Simulation summary

When Li2WO3 (#15) is calculated with PBEsol, the density of states within about 0.4 eV of the Fermi level is 0.224 states/eV per atom.